First-principles data

crystal & space group & case & functional & remark & result & observed \\
\hline
HfVF6 & Fm-3m & - & r²SCAN+U and HSE06 & has imaginary modes & maximum polar-mode LO frequency ωLO 637 cm^-1 & - \\
CuNbN2 & R-3m & - & r²SCAN & without LO-TO splitting & highest-frequency Γ mode without LO–TO splitting 777 cm^-1 & - \\
calcium phosphide & C2/m, No. 12 & 300 K & r²SCAN+rVV10 & - & median free path of the heat carriers 30 nm; median group velocity of heat-carrying phonons 3.4 km/s; median lifetime of the phonons responsible for heat conduction 7.9 ps & - \\
antiperovskite Ti3InC & - & - & r²SCAN & - & average linear TEC at T = 1000 K 8.7 ppm/°C; average linear TEC at T = 1300 K 8.9 ppm/°C & - \\
ScAl3N4 & Cm & holes & r²SCAN+SOC & - & thermoelectric power (TEP) at 300 K with doping of 1e+18 per cubic centimetre 746 μV K⁻¹; thermoelectric power (TEP) at 300 K with doping of 1e+19 per cubic centimetre 548 μV K⁻¹; thermoelectric power (TEP) at 300 K with doping of 1e+20 per cubic centimetre 351 μV K⁻¹; thermoelectric power (TEP) at 300 K with doping of 1e+21 per cubic centimetre 168 μV K⁻¹ & - \\
Sb2AsSe2 & C2/m, No. 12 & 300 K & r²SCAN+rVV10 & - & frequency below which phonons contribute 50% of κL in 100 nm grains 40 cm^-1; frequency below which phonons contribute 90% of κL in 100 nm grains 93 cm^-1 & - \\
vanadium(III) oxide & C2/c, No. 15 & - & r²SCAN+U & - & pressure shift rate of the highest-frequency vibrational mode 4.0 cm-1/GPa; mode gamma of the highest-energy phonon 1.33; γ_min for phonon modes with ω ≥ 50 cm-1 -0.54; bulk modulus 215 GPa & V2O3 (karelianite, corundum type, R-3c): bulk modulus = 175 GPa (300 K) \\
Ba2CaSi2O6 & R-3m, No. 166 & - & r²SCAN & has imaginary modes & electronic contribution to the dielectric constant 3.24; real part of the refractive index 1.80; Δn 0.006; below-bandgap Fresnel reflectance 0.082; αe 18.5 Å³ per formula unit; maximum polar-mode LO frequency ωLO 989 cm^-1 & - \\
MnSbSe4 & C2/m, No. 12 & - & r²SCAN+rVV10 & - & mean atomic volume 23.9 Å³ per atom & - \\
chalcopyrite AgInSe2 & I-42d & - & r²SCAN+SOC & The undoped crystal's own electrons and holes change the coefficient by 10 μV/K or more up to 10¹⁸ per cm³ at 600 K and up to 10¹⁹ at 900 K, and the second set's often at heavier doping and lower temperature too. Those values, of which some even have their sign reversed, hang on the gap, and on giving electrons and holes the same relaxation time. r2SCAN usually makes a gap too narrow. HSE06 gives these bands a gap of 0.90 eV & intrinsic Seebeck coefficient at 300 K with DOS scattering -613 μV K⁻¹; intrinsic Seebeck coefficient at 600 K with DOS scattering -295 μV K⁻¹; intrinsic Seebeck coefficient at 900 K with DOS scattering -188 μV K⁻¹ & - \\
mückeite (BiCuNiS3) & - & 600 K & r²SCAN & - & size of cubic forces relative to harmonic forces in per cent for classical thermal motion 28; percent 4-phonon contribution to τ⁻¹ of heat-carrying phonons 16; tunnelling contribution as a percentage of thermal conductivity 15 & - \\
Ge(SeO3)2 & Pa-3, No. 205 & - & r²SCAN & - & Frohlich constant for electrons 1.44; conduction-band polaron binding energy 107 meV; electron-polaron mass m_pol 0.57 m₀; average longitudinal optical (LO) phonon energy 73 meV & - \\
Co5FeS8 & F-43m, No. 216 & - & r²SCAN & - & vibrational free energy F_vib at T = 50 K 50 meV/atom; vibrational free energy F_vib at T = 100 K 49 meV/atom; vibrational free energy F_vib at T = 200 K 39 meV/atom; vibrational free energy F_vib at T = 298 K 20 meV/atom; vibrational free energy F_vib at T = 600 K -76 meV/atom; vibrational free energy F_vib at T = 1000 K -263 meV/atom & - \\
ordered Mg0.25Zn0.75O & Pmn21, No. 31 & - & r²SCAN & - & Frohlich mass (hole) 2.6 m₀; Fröhlich effective mass for electrons 0.26 m₀ & - \\
calcium peroxide & C2/c, No. 15 & n-type conduction & r²SCAN+SOC & - & thermoelectric power (TEP) at 600 K with doping of 1e+18 per cubic centimetre -741 μV K⁻¹; thermoelectric power (TEP) at 600 K with doping of 1e+19 per cubic centimetre -543 μV K⁻¹; thermoelectric power (TEP) at 600 K with doping of 1e+20 per cubic centimetre -346 μV K⁻¹; thermoelectric power (TEP) at 600 K with doping of 1e+21 per cubic centimetre -156 μV K⁻¹ & - \\
BaY2S4 & Pnma & at 300 K & r²SCAN+rVV10 & - & median free path of the heat carriers 44 nm; median group velocity of heat-carrying phonons 2.5 km/s; median lifetime of the phonons responsible for heat conduction 15 ps & - \\
Y3ScO6 & R-3, No. 148 & - & r²SCAN & - & slope of Eg(T) at 300 K from lattice expansion alone -0.11 meV/K; ΔEg from zero-point lattice expansion -33 meV; lattice-expansion term of the band-gap renormalisation at 300 K -49 meV & - \\
Ba2CaIn2As4 & C2/m, No. 12 & 600 K & r²SCAN+rVV10 & - & size of cubic forces relative to harmonic forces in per cent for classical thermal motion 29; percent 4-phonon contribution to τ⁻¹ of heat-carrying phonons 12; tunnelling contribution as a percentage of thermal conductivity 18 & - \\
LaGaSe2 & Pm, No. 6 & - & r²SCAN+rVV10 and r²SCAN & - & frequency of the most intense Raman mode 136 cm^-1; percentage contribution of the strongest mode to the total integrated Raman intensity 36; scattering efficiency of the strongest Raman line 11000 ×10⁻⁹ per cm per sr; Raman scattering efficiency integrated over the whole spectrum 31000 ×10⁻⁹ per cm per sr; ⟨ε∞⟩ 11.68 & - \\
CuCr4VSe8 & F-43m, No. 216 & - & r²SCAN and HSE06 & - & maximum longitudinal piezoelectric stress coefficient 0.10 C m⁻²; largest longitudinal piezoelectric charge coefficient 1.4 pC/N; max. piezo charge constant d (shear mode) 2.4 pC/N; abs(dh) 0.0 pC/N; largest longitudinal open-circuit electric field per unit uniaxial stress 9.5 mV m/N; maximum k_t² 0.1 % & - \\
BaAl4As2O12 & I4/m, No. 87 & - & r²SCAN & - & √⟨u²⟩ per Cartesian component for Ba at 0 K 0.037 Å; √⟨u²⟩ per Cartesian component for Al at 0 K 0.041 Å; √⟨u²⟩ per Cartesian component for As at 0 K 0.030 Å; √⟨u²⟩ per Cartesian component for O at 0 K 0.049 Å & - \\
silver metaborate & Cc, No. 9 & - & r²SCAN & - & largest component of the Pockels tensor 4.41 pm/V; maximum n³r 27.1 pm/V; largest n³r divided by the dielectric constant along the field 3.81 pm/V & - \\
BaTbAgTe3 & Cmcm, No. 63 & - & r²SCAN+rVV10 & - & vibrational free energy F_vib at T = 50 K 15 meV/atom; vibrational free energy F_vib at T = 100 K 7 meV/atom; vibrational free energy F_vib at T = 200 K -25 meV/atom; vibrational free energy F_vib at T = 298 K -69 meV/atom; vibrational free energy F_vib at T = 600 K -249 meV/atom; vibrational free energy F_vib at T = 1000 K -547 meV/atom & - \\
Cu3Au-type VPt3 & - & - & r²SCAN & - & average on-site harmonic force constant for vanadium 125 N/m; average on-site harmonic force constant for platinum 190 N/m & - \\